FePd7 (space group Fm-3m), Ru substituting for Fe, 1 in 4
functional: PBEsol
remark: doubtful
ΔE_sub: 1.25 eV

rhombohedral CoNi3Cu3 (space group #160), (11-20) surface plane, 6.2 Å slab
functional: GAM
electron work function: 4.25 eV

monoclinic TiPtS2Se2 (space group #6), neutral point defect Li_i, 24-site supercell, all Δμ = 0 relative to the elemental phases
functional: LAK
remark: doubtful: it includes the strain energy of another functional's geometry
formation enthalpy: -1.23 eV

monoclinic MgPbSe2 (space group #12), (100) surface plane, 16.2 Å slab
functional: WC
EA: 3.53 eV

monoclinic PdTeO3 (space group #11), point defect N_O (3-fold site), 1 out of 18
functional: r²SCAN+rVV10
theoretical max. energy gap near E_F: 0.335 eV
theoretical highest occupied to lowest unoccupied eigenvalue gap: 0.335 eV

trigonal NbW2 (space group #164)
functional: r2SCAN
density of states within about 0.4 eV of the Fermi energy: 0.464 states/eV per atom

C14 Laves phase ScTc2 (space group #194), neutral point defect V_Sc, periodic cell with 36 atoms
functional: PBEsol
density of states within about 0.4 eV of the Fermi energy: 0.913 states/eV per atom

orthorhombic AgCu2BiSe4 (space group #42)
functional: rVV10
average volume per atom: 26.0 Å^3/atom

Ca2Mn2P2N (space group C2/m)
functional: MACE-MPA-0 (machine-learned potential)
compression modulus: 70 GPa

trigonal Pt2Al3 (space group #164), point defect Sc_Pt, 1 out of 18
functional: r²SCAN+SOC
remark: doubtful: it includes the strain energy of another functional's geometry
ΔE_sub: 3.86 eV

wurtzite CdSe, point defect Nb_Cd, with 25% niobium
functional: r2SCAN
remark: doubtful: the moment doesn't fit the electron count, so bands are partly filled on this k-mesh
total spin moment per cell: 2.392 Bohr magnetons
largest local spin magnetic moment μ_spin: 1.640 Bohr magnetons

bcc V, (111) surface plane, 7.7 Å slab
functional: MEAM (force field)
surface energy: 2.70 J m-2
expt.: V (bcc, Im-3m): mean surface energy 2.5 J/m²

MgAg2GeS4 (space group Pmn21), Sn substituting for Ge, 1 in 4
functional: HSE06
theoretical max. energy gap near E_F: 2.118 eV
theoretical highest occupied to lowest unoccupied eigenvalue gap: 2.118 eV

monoclinic Ti2Nb3Ru5 (space group #12)
functional: PBEsol
enthalpy of formation: -0.42 eV per atom

Ba2PtNi (space group R3m), (11-20) surface, 8.6 Å film
functional: LDA
remark: doubtful: the smearing may have much effect on the result
largest local spin magnetic moment μ_spin: 0.001 Bohr magnetons

tetragonal RbK2NbO4 (space group #121), (100) surface plane, 14.8 Å slab
functional: PBEsol
EA: 2.19 eV

tetragonal BaRhPtIn2 (space group #129), (100) surface plane, 7.0 Å slab
functional: HISS+SOC
remark: doubtful: it includes the strain energy of another functional's geometry
surface energy: 0.91 J m-2

trigonal Ba3SrPt2O9 (space group #164), point defect Cs_Ba (9-fold site), 1 out of 6
functional: vdW-DF-cx
remark: doubtful: it includes the strain energy of another functional's geometry
ΔE_sub: 3.90 eV

tetragonal Sc5In2Al (space group #139), neutral point defect V_In, periodic cell with 32 atoms
functional: r²SCAN+SOC
density of states within about 0.4 eV of the Fermi energy: 1.144 states/eV per atom

Ca4FeO5 (space group I4/m), (110) surface, 10.4 Å film
functional: HSE06
remark: doubtful: the result may have an error that comes from the set-up or the analysis
largest local spin magnetic moment μ_spin: 3.498 Bohr magnetons

V11Fe (space group Immm), (001) surface, 12.4 Å film
functional: PBEsol
density of states within about 0.2 eV of the Fermi energy: 1.354 states/eV per atom

rhombohedral V2WMo2 (space group #166), (10-11) surface plane, 10.8 Å slab
functional: PET-OMAD-S (machine-learned potential)
surface energy: 3.36 J m-2

tetragonal Cu2STe (space group #122)
functional: PET-OMAD-S (machine-learned potential)
compression modulus: 76 GPa

trigonal Mg3Y3Ir2Zn (space group #157), point defect La_Y, 1 out of 9
functional: BEEF-vdW
ΔE_sub: 0.10 eV